First-principles data

TaNbAsP (Pc), neutral Nb-on-Ta antisite (site 2 of 2), 32-atom cell, from the pure elements; r2SCAN+SOC (remark: doubtful: it includes the strain energy of another functional's geometry); ΔE<sub>f</sub>: -0.25 eV
PtCu<sub>6</sub> (R-3), (11-20) face, 10.2 Å film; HSEsol (remark: doubtful: it includes the strain energy of another functional's geometry); surface energy σ: 1.75 J/m^2
Sc2Au3In (P-3m1), neutral Sc-on-In antisite, 36-atom cell, from the pure elements; PET-OMAD-S (machine-learned potential); ΔE<sub>f</sub>: -0.61 eV
BeZn<sub>2</sub>S<sub>3</sub> (Imm2); HSE06; E<sub>form</sub>: -1.03 eV per atom
Cd<sub>4</sub>Hg<sub>3</sub>Te<sub>7</sub> (C2), vanadium substitutional on Cd (site 3 of 4), 1 in 8; r2SCAN; lattice parameter a: 6.572 angstrom; b-axis length: 45.52 angstrom; unit-cell edge length c: 4.625 angstrom; doped-site bond distance d<sub>avg</sub>, averaged over the 4 nearest neighbours: 2.741 angstrom; relative change in volume per atom: -0.654 %
Sc3InBi2O4 (Amm2); HSE06; calculated bandgap energy: 0.00 eV
Pd5Sn2 (C2/c), In substituting for Sn, 1 in 8; r2SCAN+SOC; density of states within about 0.4 eV of the Fermi energy: 0.362 states/eV per atom
rhombohedral CrCl<sub>3</sub>, ultrathin sheet, 2 layers; vdW-DF-cx; total magnetic moment per atom: 0.75 Bohr magnetons per atom
MgSnSi<sub>2</sub>O<sub>6</sub>, neutral vacancy on the O sublattice (next to 1 Mg and 2 Si) in a sheet, 30-atom cell; LDA (remark: doubtful); E<sub>vac</sub> − E<sub>VBM</sub>: 3.50 eV
NbMo<sub>3</sub> (Fm-3m), (110) face, 6.7 Å film; r2SCAN+D3(BJ)-ATM; surface energy σ: 3.33 J/m^2
ordered Hf<sub>0.5</sub>Zr<sub>0.5</sub>N (P321); LDA (remark: doubtful: it includes the strain energy of another functional's geometry); mixing enthalpy with respect to P-62m ZrN and P-62m HfN: 2.296 meV per atom
CrSn<sub>4</sub>Se<sub>8</sub> (R-3m), neutral B at an interstitial site, 26-atom cell, from the pure elements; PBEsol; ΔE<sub>f</sub>: 1.11 eV
BaPtTeO<sub>6</sub> (P312), (11-20) face, 5.3 Å film; optPBE-vdW (remark: doubtful: the cells may differ in a second way, such as a distortion that only some of them made, so their differences needn't come from the stated change); E<sub>vac</sub> − E<sub>VBM</sub>: 6.01 eV
Ca<sub>2</sub>Ag (Pnma); r2SCAN; density of states within about 0.4 eV of the Fermi energy: 0.742 states/eV per atom
Rb2AgBiCl6 (I4/m); PET-OMAD-S (machine-learned potential); V/N: 29.2 Å³/atom
Ta<sub>2</sub>O<sub>5</sub> (Cmmm), Mn substitutional on Ta, 1 in 12; PBEsol; energy of substitution: 6.37 eV